- HfPb3O8 [No. 71]: r²SCAN (remark: doubtful: the cell and its end members may not have kept one structure) energy of mixing from PbO2 and HfO2 in the P42/mnm structure 19.32 meV/atom